Computed values

cubic BaTiO3(210) surface (Pm-3m) by r²SCAN+rVV10 -> surface energy 1.4 J/m²
Sr5CaO6(131) surface (C2/m) by DFT-r2SCAN (remark: on (131), nearest to O and Sr) -> barrier to splitting adsorbed H2 in r2SCAN 0.13 eV, barrier to splitting gaseous H2 in r2SCAN 0.051 eV, transition-state energy for splitting H2 in r2SCAN 0.05 eV
BaCu3Se3 (C2/m) by r²SCAN+rVV10 -> density 6.33 g/cm³, energy above competing phases 57 meV/atom, cohesive energy 4.01 eV/atom, states at Fermi level 0.50 per eV per atom
TiTcN2 (Pmmn) by DFT-r2SCAN -> shear modulus 169 GPa, Young's modulus 433 GPa